InGaZnO4 (amorphous), In atom (neighbours O at 2.08, 2.12, 2.18, 2.19 and 2.24 Å; nearest metal Zn at 3.24 Å; 4.14 Å from the defect) at an O vacancy (charge +1; the missing O was bonded to 2 In, 1 Ga and 1 Zn; nearest metals In at 1.8 Å, In at 2.1 Å, Ga at 2.1 Å, Zn at 2.7 Å and In at 3.1 Å) by LAK on r²SCAN geometries (remark: a learned potential made the glass) -> s-like net spin within the atom's PAW radius 0.002 electrons, l = 1 projected spin population in the atom's PAW augmentation sphere 0.000 electrons, local d spin magnetization in the PAW sphere 0.000 electrons